formula & system & theory & remark & result \\
\hline
gallium silicate model compound Si(OH)3-OGa(OH)2(H2O) undergoing Si–O cleavage by HF2⁻ in aqueous medium & 3 additional explicit H₂O, etchant at 1 mol L⁻¹, alternative pathway (associative) rather than the lowest found & LC-ωPBE-D3(BJ)/SMD//B3LYP-D4 & this method missed its lab check; the metal has fewer neighbors than in many solids, so may react far more easily than its film; the metal may hold too few waters; forms with a further bridge, which can be much lower, were left out & overall free-energy barrier ΔG‡ (25 °C, largest climb from the reactants or any earlier minimum) 50.7 kJ mol⁻¹ \\
hydrolytic Si–N scission by liquid H2O in a Si(NH2)3-NHSiH3 cluster representing silicon nitride & 3 additional explicit water molecules, pure water, associative mechanism & ωB97M-V/SMD//B3LYP-D4 & this method missed its lab check; ωB97M-V's Si-N barriers are far below those from measured etch rates & overall free-energy barrier ΔG‡ (25 °C, largest climb from the reactants or any earlier minimum) 77.1 kJ mol⁻¹; log10 of the per-bond transition state theory rate in s⁻¹ at 25 °C in pure H2O -0.7 \\
aqueous cleavage of the Sn-O bond of Sn(OH)3-OGa(OH)2(H2O) (a cluster model of an oxide of In, Ga, Zn or Sn, such as IGZO or ITO) by HF2⁻ & plus 3 explicit H2O, etchant conc. 1 M, route beginning with attachment of the incoming group to the metal & r2SCAN-D4/SMD//B3LYP-D4 & this method missed its lab check; the metal has fewer neighbors than in many solids, so may react far more easily than its film; the metal may hold too few waters; ωB97M-V's barriers on metals are below measured ones; forms with a further bridge, which can be much lower, were left out & overall free-energy barrier ΔG‡ (25 °C, largest climb from the reactants or any earlier minimum) 44.6 kJ mol⁻¹; decadic logarithm of the Eyring–Polanyi rate per bond in s⁻¹ at 25 °C with etchant at 1 mol dm⁻³ 5.0 \\
the aqueous cleavage of the In-O bond of In(OH)2(H2O)-OIn(OH)2(H2O) (a cluster model of In2O3) by HBr & 3 further explicit waters, etchant at 1 mol/L, its parts already together, a path on which the metal first binds the new group & ωB97M-V/SMD//B3LYP-D4 & this method missed its lab check; a structure keeps a stray imaginary mode; the metal has fewer neighbors than in many solids, so may react far more easily than its film; the metal may hold too few waters; ωB97M-V's barriers on metals are below measured ones; forms with a further bridge, which can be much lower, were left out & overall free-energy barrier ΔG‡ (25 °C, largest climb from the reactants or any earlier minimum) 34.8 kJ mol⁻¹; log10 of the pseudo-first-order Eyring rate constant per bond in s⁻¹ at 25 °C and 1 mol/L preassociated etchant 6.7 \\